Simulation summary

With PET-OMAD-S (machine-learned potential), we obtain for Li incorporated on the Hg sublattice (site 2 of 2) in As4Hg2SiSn (I-4) (substitution level 1/8) a substitution energy of -0.96 eV.

With PET-OMat-S (machine-learned potential), we obtain for Sb incorporated on the P sublattice (site 2 of 2) in CaP (P-62m) (substitution level 1/36) a substitution energy of 0.85 eV.